With OFR2, we obtain for Tl2TeCl4Br2 (I4/mmm) a hole effective mass (harmonic mean over directions) of 2.176 mₑ. With HSE06, we obtain for Zn2Al2N2SO (Pm) (on the lattice of Zn2Ga2N2SO) a calculated lowest direct bandgap of 2.018 eV and a hole effective mass (harmonic mean over directions) of 0.562 mₑ.